Simulation summary

thermal ALD of TiSi2 on Si/Ti-terminated C54-TiSi2(131) (axes a < b < c) from TiCpCl3, then SiCl4, then H2, doses: 10 Pa for 2 s then 100 Pa for 10 s then 100 Pa for 10 s, with 5 s purges by a mean-field microkinetic model on rev-vdW-DF2 (worse than guessing on published processes) (remark: this model missed its lab check; the model has no sink for the precursor's carbon, so any that stays limits growth; some by-products' volatility is assumed; no growth of TiSi2, with solid TiC favoured; that may be false, as this functional puts deposition too far uphill) → net growth per cycle (GPC) of Si at 100 °C 0.00 atoms/nm², net growth per cycle (GPC) of Ti at 100 °C 0.00 atoms/nm²